Calculated properties

r2SCAN+rVV10 predicts that Ti4GaO2S [P-6m2, hexagonal] has a N(E) within ~0.2 eV of EF of 0.653 states/eV per atom.
HSE06 gives Ta2NbWAg2 [Cmmm, orthorhombic] a N(E) within ~0.2 eV of EF of 0.503 states/eV per atom.
r2SCAN gives D03 Fe3Ga [Fm-3m, cubic] (+4.5% shear, axes [001] and [110]) a N(E) within ~0.2 eV of EF of 0.771 states/eV per atom, a Fermi-surface average of vF of 3.309 10⁵ m/s, a spin polarization ratio near the Fermi energy of -57.05 %, a maximum local spin moment of 2.702 Bohr magnetons, an energy difference ΔE with respect to the unstrained lattice of 3.803 meV atom⁻¹ and a shear stress of 3.325 GPa. In experiments on unstrained Fe3Ga (Fm-3m), the ordered moment is 2.18 μB (for Fe, 298 K, site D).
HISS+SOC predicts that SrPtGe2 [R-3m, rhombohedral] has a N(E) within ~0.2 eV of EF of 0.250 states/eV per atom and a Fermi-surface average of vF of 8.534 10⁵ m/s.
LDA+SOC predicts that TiCu2Co2 [I4/mmm, tetragonal] has a N(E) within ~0.2 eV of EF of 1.178 states/eV per atom, a maximum local spin moment of 1.452 Bohr magnetons and a largest orbital moment magnitude on any atom of 0.095 Bohr magnetons.
HSE06 gives Sr2Rh3Al [R-3m] (on the lattice of Ca2Rh3Al) a N(E) within ~0.2 eV of EF of 0.295 states/eV per atom.
HISS gives Ca4Pd [Pm-3m, cubic] a N(E) within ~0.2 eV of EF of 0.604 states/eV per atom, a Voigt–Reuss–Hill shear modulus of 14.92 GPa, a Young's modulus (Voigt–Reuss–Hill average) of 37.16 GPa, a second-order elastic constant C11 of 47.17 GPa, a second-order elastic constant C12 of 12.94 GPa and a second-order elastic constant C44 of 13.61 GPa.
r2SCAN gives WNb2C3 [Amm2, orthorhombic] (at the lattice parameters of WMo2C3) a N(E) within ~0.2 eV of EF of 0.529 states/eV per atom, a ħω_p (directional average) of 4.644 eV and a ρ × λ (directional average) of 9.991 10⁻¹⁶ Ω m².
LDA gives Sn4S5 [I4/m, tetragonal] a N(E) within ~0.2 eV of EF of 0.428 states/eV per atom, a Voigt–Reuss–Hill shear modulus of 22.95 GPa, a Young's modulus (Voigt–Reuss–Hill average) of 60.47 GPa, a second-order elastic constant C11 of 101.3 GPa, a second-order elastic constant C12 of 30.22 GPa and a second-order elastic constant C13 of 28.50 GPa.
WC predicts that IrB2 [Pmmn, orthorhombic] has a N(E) within ~0.2 eV of EF of 0.272 states/eV per atom.
SG4 gives Ni3InSn2 [P6/mmm, hexagonal] ((0001) plane strained biaxially by +3%) a N(E) within ~0.2 eV of EF of 0.366 states/eV per atom, an energy difference ΔE with respect to the unstrained lattice of 22.10 meV atom⁻¹ and an average in-plane stress (tensile positive) of 6.588 GPa.
BEEF-vdW gives Zr2Nb [I4/mmm, tetragonal] (at the lattice parameters of Ta2Nb) a N(E) within ~0.2 eV of EF of 1.552 states/eV per atom, a Fermi-surface average of vF of 3.891 10⁵ m/s, a ħω_p (directional average) of 6.770 eV, a Drude ħω_p (ab-plane component) of 7.214 eV, a ħω_p,c of 5.781 eV and a ρ × λ (directional average) of 5.130 10⁻¹⁶ Ω m².
LDA predicts that TaCuAl [P-62m] has a N(E) within ~0.2 eV of EF of 0.550 states/eV per atom.
PBEsol predicts that VGa [Cmcm] (+0.75% biaxial strain in the (001) plane) has a N(E) within ~0.2 eV of EF of 0.598 states/eV per atom, a Fermi-surface average of vF of 2.662 10⁵ m/s, an energy difference ΔE with respect to the unstrained lattice of 1.200 meV atom⁻¹ and an average in-plane stress (tensile positive) of 1.658 GPa.
HSEsol predicts that fcc Ir [Fm-3m] (+1.6% biaxial strain in the (111) plane, other dimensions held) has a N(E) within ~0.2 eV of EF of 0.751 states/eV per atom and a Fermi-surface average of vF of 9.212 10⁵ m/s.
PBEsol gives Y3ZnCu2 [P4/mmm] a N(E) within ~0.2 eV of EF of 0.696 states/eV per atom, a Voigt–Reuss–Hill shear modulus of 37.87 GPa, a Young's modulus (Voigt–Reuss–Hill average) of 97.17 GPa, a second-order elastic constant C11 of 117.4 GPa, a second-order elastic constant C12 of 53.73 GPa and a second-order elastic constant C13 of 53.59 GPa.